DFT results

an isolated pair of neutral In and Re atoms, lowest electronic state found, head-on collision, by centre-of-mass energy by scalar-relativistic MP2 (remark: not checked against measurements; lacks spin-orbit coupling, which matters here) -> distance of closest approach (at 1 eV) 2.237 Å, distance of closest approach (at 3 eV) 2.053 Å, distance of closest approach (at 10 eV) 1.797 Å, distance of closest approach (at 30 eV) 1.540 Å, distance of closest approach (at 100 eV) 1.242 Å
isolated N⁰–Ar⁰ atom pair, energies in the center-of-mass system, collision at zero impact parameter, lowest state found by scalar-relativistic MP2 (remark: not checked against measurements) -> distance of closest approach (at 1000 eV) 0.3289 Å, distance of closest approach (at 3000 eV) 0.1979 Å
isolated Fe⁰–Pb⁰ atom pair, energies in the center-of-mass system, collision at zero impact parameter, lowest state found by scalar-relativistic Hartree-Fock (remark: not checked against measurements) -> distance of closest approach (at 1000 eV) 0.662 Å, distance of closest approach (at 3000 eV) 0.4822 Å
isolated Rh⁰–Lu⁰ atom pair, energies in the center-of-mass system, collision at zero impact parameter, lowest state found by scalar-relativistic r²SCAN (remark: not checked against measurements) -> distance of closest approach (at 1 eV) 1.675 Å, distance of closest approach (at 3 eV) 1.630 Å, distance of closest approach (at 10 eV) 1.522 Å, distance of closest approach (at 30 eV) 1.362 Å, distance of closest approach (at 100 eV) 1.142 Å, distance of closest approach (at 300 eV) 0.931 Å
isolated He⁰–Rh⁰ atom pair, energies in the center-of-mass system, collision at zero impact parameter, lowest state found by scalar-relativistic CCSD(T) (remark: not checked against measurements) -> distance of closest approach (at 3000 eV) 0.1519 Å
isolated C⁰–Mg⁰ atom pair, energies in the center-of-mass system, collision at zero impact parameter, lowest state found by scalar-relativistic Hartree-Fock (remark: not checked against measurements) -> distance of closest approach (at 1 eV) 1.582 Å, distance of closest approach (at 3 eV) 1.472 Å, distance of closest approach (at 10 eV) 1.262 Å, distance of closest approach (at 30 eV) 0.949 Å, distance of closest approach (at 100 eV) 0.648 Å, distance of closest approach (at 300 eV) 0.4497 Å
isolated Ne⁰–Cu⁰ atom pair, energies in the center-of-mass system, collision at zero impact parameter, lowest state found by scalar-relativistic Hartree-Fock (remark: not checked against measurements) -> distance of closest approach (at 1000 eV) 0.4123 Å, distance of closest approach (at 3000 eV) 0.2699 Å
an isolated pair of neutral Co and Y atoms, lowest electronic state found, head-on collision, by centre-of-mass energy by scalar-relativistic Hartree-Fock (remark: not checked against measurements) -> distance of closest approach (at 10 eV) 1.608 Å, distance of closest approach (at 30 eV) 1.271 Å, distance of closest approach (at 100 eV) 1.008 Å, distance of closest approach (at 300 eV) 0.799 Å, distance of closest approach (at 1000 eV) 0.592 Å, distance of closest approach (at 3000 eV) 0.4114 Å
Al + Al system (two neutral atoms in free space), energies in the center-of-mass system, collision at zero impact parameter, lowest state found by scalar-relativistic CCSD(T) (remark: not checked against measurements) -> distance of closest approach (at 1 eV) 1.877 Å, distance of closest approach (at 3 eV) 1.735 Å, distance of closest approach (at 10 eV) 1.469 Å, distance of closest approach (at 30 eV) 1.134 Å, distance of closest approach (at 100 eV) 0.812 Å, distance of closest approach (at 300 eV) 0.595 Å
an isolated pair of neutral Zr and Cd atoms, lowest electronic state found, head-on collision, by centre-of-mass energy by scalar-relativistic MP2 (remark: not checked against measurements) -> distance of closest approach (at 1 eV) 2.328 Å, distance of closest approach (at 3 eV) 2.094 Å, distance of closest approach (at 10 eV) 1.785 Å, distance of closest approach (at 30 eV) 1.488 Å, distance of closest approach (at 100 eV) 1.179 Å, distance of closest approach (at 300 eV) 0.928 Å
isolated O⁰–Na⁰ atom pair, energies in the center-of-mass system, collision at zero impact parameter, lowest state found by scalar-relativistic r²SCAN (remark: not checked against measurements) -> distance of closest approach (at 1 eV) 1.414 Å, distance of closest approach (at 3 eV) 1.334 Å, distance of closest approach (at 10 eV) 1.168 Å, distance of closest approach (at 30 eV) 0.907 Å, distance of closest approach (at 100 eV) 0.648 Å, distance of closest approach (at 300 eV) 0.4648 Å
isolated Cd⁰–Te⁰ atom pair, energies in the center-of-mass system, collision at zero impact parameter, lowest state found by scalar-relativistic PBE0 (remark: not checked against measurements) -> distance of closest approach (at 1000 eV) 0.727 Å, distance of closest approach (at 3000 eV) 0.525 Å
isolated He⁰–Ni⁰ atom pair, energies in the center-of-mass system, collision at zero impact parameter, lowest state found by scalar-relativistic MP2 (remark: not checked against measurements) -> distance of closest approach (at 3000 eV) 0.1218 Å
isolated F⁰–Te⁰ atom pair, energies in the center-of-mass system, collision at zero impact parameter, lowest state found by scalar-relativistic ωB97M-V (remark: not checked against measurements) -> distance of closest approach (at 1 eV) 1.494 Å, distance of closest approach (at 3 eV) 1.441 Å, distance of closest approach (at 10 eV) 1.325 Å, distance of closest approach (at 30 eV) 1.164 Å, distance of closest approach (at 100 eV) 0.945 Å, distance of closest approach (at 300 eV) 0.710 Å
isolated Ne⁰–Cl⁰ atom pair, energies in the center-of-mass system, collision at zero impact parameter, lowest state found by scalar-relativistic Hartree-Fock (remark: not checked against measurements) -> distance of closest approach (at 1 eV) 2.052 Å, distance of closest approach (at 3 eV) 1.748 Å, distance of closest approach (at 10 eV) 1.395 Å, distance of closest approach (at 30 eV) 1.059 Å, distance of closest approach (at 100 eV) 0.785 Å, distance of closest approach (at 300 eV) 0.583 Å
isolated P⁰–Hg⁰ atom pair, energies in the center-of-mass system, collision at zero impact parameter, lowest state found by scalar-relativistic Hartree-Fock (remark: not checked against measurements) -> distance of closest approach (at 1 eV) 2.286 Å, distance of closest approach (at 3 eV) 1.981 Å, distance of closest approach (at 10 eV) 1.657 Å, distance of closest approach (at 30 eV) 1.367 Å, distance of closest approach (at 100 eV) 1.076 Å, distance of closest approach (at 300 eV) 0.838 Å
isolated Ge⁰–Ta⁰ atom pair, energies in the center-of-mass system, collision at zero impact parameter, lowest state found by scalar-relativistic Hartree-Fock (remark: not checked against measurements) -> distance of closest approach (at 300 eV) 0.890 Å, distance of closest approach (at 1000 eV) 0.663 Å, distance of closest approach (at 3000 eV) 0.4875 Å
Sn + Sn system (two neutral atoms in free space), energies in the center-of-mass system, collision at zero impact parameter, lowest state found by scalar-relativistic r²SCAN (remark: not checked against measurements) -> distance of closest approach (at 1 eV) 2.056 Å, distance of closest approach (at 3 eV) 1.951 Å, distance of closest approach (at 10 eV) 1.745 Å, distance of closest approach (at 30 eV) 1.507 Å, distance of closest approach (at 100 eV) 1.233 Å, distance of closest approach (at 300 eV) 0.991 Å
isolated Cr⁰–Sn⁰ atom pair, energies in the center-of-mass system, collision at zero impact parameter, lowest state found by scalar-relativistic MP2 (remark: not checked against measurements) -> distance of closest approach (at 1 eV) 2.064 Å, distance of closest approach (at 3 eV) 1.909 Å, distance of closest approach (at 10 eV) 1.660 Å, distance of closest approach (at 30 eV) 1.407 Å, distance of closest approach (at 100 eV) 1.114 Å, distance of closest approach (at 300 eV) 0.847 Å
isolated Ir⁰–Pt⁰ atom pair, energies in the center-of-mass system, collision at zero impact parameter, lowest state found by scalar-relativistic CCSD(T) (remark: not checked against measurements; lacks spin-orbit coupling, which matters here) -> distance of closest approach (at 3 eV) 1.797 Å, distance of closest approach (at 10 eV) 1.662 Å, distance of closest approach (at 30 eV) 1.479 Å, distance of closest approach (at 100 eV) 1.238 Å, distance of closest approach (at 300 eV) 1.013 Å
isolated P⁰–Hf⁰ atom pair, energies in the center-of-mass system, collision at zero impact parameter, lowest state found by scalar-relativistic ωB97M-V (remark: not checked against measurements; lacks spin-orbit coupling, which matters here) -> distance of closest approach (at 1 eV) 1.735 Å, distance of closest approach (at 3 eV) 1.672 Å, distance of closest approach (at 10 eV) 1.524 Å, distance of closest approach (at 30 eV) 1.310 Å, distance of closest approach (at 100 eV) 1.041 Å, distance of closest approach (at 300 eV) 0.801 Å
an isolated pair of neutral Rb and Tl atoms, lowest electronic state found, head-on collision, by centre-of-mass energy by scalar-relativistic r²SCAN (remark: not checked against measurements) -> distance of closest approach (at 300 eV) 0.976 Å, distance of closest approach (at 1000 eV) 0.724 Å, distance of closest approach (at 3000 eV) 0.525 Å
isolated Br⁰–Pd⁰ atom pair, energies in the center-of-mass system, collision at zero impact parameter, lowest state found by scalar-relativistic MP2 (remark: not checked against measurements) -> distance of closest approach (at 1000 eV) 0.649 Å
an isolated pair of neutral Si and Hg atoms, lowest electronic state found, head-on collision, by centre-of-mass energy by scalar-relativistic ωB97M-V (remark: not checked against measurements) -> distance of closest approach (at 1 eV) 1.993 Å, distance of closest approach (at 3 eV) 1.831 Å, distance of closest approach (at 10 eV) 1.591 Å, distance of closest approach (at 30 eV) 1.339 Å, distance of closest approach (at 100 eV) 1.064 Å, distance of closest approach (at 300 eV) 0.827 Å
isolated I⁰–Hg⁰ atom pair, energies in the center-of-mass system, collision at zero impact parameter, lowest state found by scalar-relativistic LDA (remark: not checked against measurements) -> distance of closest approach (at 1 eV) 2.148 Å, distance of closest approach (at 3 eV) 2.024 Å, distance of closest approach (at 10 eV) 1.810 Å, distance of closest approach (at 30 eV) 1.569 Å, distance of closest approach (at 100 eV) 1.287 Å, distance of closest approach (at 300 eV) 1.038 Å
isolated Ne⁰–Al⁰ atom pair, energies in the center-of-mass system, collision at zero impact parameter, lowest state found by scalar-relativistic MP2 (remark: not checked against measurements) -> distance of closest approach (at 1000 eV) 0.3344 Å, distance of closest approach (at 3000 eV) 0.2022 Å
an isolated pair of neutral Cr and Ni atoms, lowest electronic state found, head-on collision, by centre-of-mass energy by scalar-relativistic PBE0 (remark: not checked against measurements) -> distance of closest approach (at 1000 eV) 0.516 Å, distance of closest approach (at 3000 eV) 0.3595 Å
isolated H⁰–Co⁰ atom pair, energies in the center-of-mass system, collision at zero impact parameter, lowest state found by scalar-relativistic Hartree-Fock (remark: not checked against measurements) -> distance of closest approach (at 3000 eV) 0.0767 Å
an isolated pair of neutral Mn and Ta atoms, lowest electronic state found, head-on collision, by centre-of-mass energy by scalar-relativistic r²SCAN (remark: not checked against measurements; lacks spin-orbit coupling, which matters here) -> distance of closest approach (at 1 eV) 1.573 Å, distance of closest approach (at 3 eV) 1.511 Å, distance of closest approach (at 10 eV) 1.391 Å, distance of closest approach (at 30 eV) 1.236 Å, distance of closest approach (at 100 eV) 1.030 Å
an isolated pair of neutral N and S atoms, lowest electronic state found, head-on collision, by centre-of-mass energy by scalar-relativistic Hartree-Fock (remark: not checked against measurements) -> distance of closest approach (at 1 eV) 1.236 Å, distance of closest approach (at 3 eV) 1.195 Å, distance of closest approach (at 10 eV) 1.082 Å, distance of closest approach (at 30 eV) 0.936 Å, distance of closest approach (at 100 eV) 0.737 Å, distance of closest approach (at 300 eV) 0.508 Å
isolated Zn⁰–Pb⁰ atom pair, energies in the center-of-mass system, collision at zero impact parameter, lowest state found by scalar-relativistic MP2 (remark: not checked against measurements) -> distance of closest approach (at 300 eV) 0.921 Å
isolated Ni⁰–Pd⁰ atom pair, energies in the center-of-mass system, collision at zero impact parameter, lowest state found by scalar-relativistic LDA (remark: not checked against measurements) -> distance of closest approach (at 1 eV) 1.673 Å, distance of closest approach (at 3 eV) 1.607 Å, distance of closest approach (at 10 eV) 1.466 Å, distance of closest approach (at 30 eV) 1.278 Å, distance of closest approach (at 100 eV) 1.041 Å, distance of closest approach (at 300 eV) 0.818 Å